## SiAlYON glass (19 at.% Si, 9.3 at.% Al, 8.9 at.% Y, 57.8 at.% O and 5 at.% N)
r2SCAN with HSE06's shift results
remark: a learned potential made the glass
calculated Tauc gap: 5.66 eV
refractive index at 633 nm: 1.713

## SiBAlON glass (30.4 at.% Si, 4.4 at.% B, 2.2 at.% Al, 47.2 at.% O and 15.7 at.% N)
r2SCAN with HSE06's shift results
remark: a learned potential made the glass
calculated Tauc gap: 5.70 eV
refractive index at 633 nm: 1.618

## amorphous Zr37La36Hf27 oxide
r2SCAN with HSE06's shift results
remark: a learned potential made the glass
calculated Tauc gap: 5.27 eV
refractive index at 633 nm: 2.111

## silicon aluminum yttrium oxide glass (Al/(Si+Al+Y) = 0.29, Y/(Si+Al+Y) = 0.19)
r2SCAN with HSE06's shift results
remark: a learned potential made the glass
calculated Tauc gap: 6.60 eV
refractive index at 633 nm: 1.639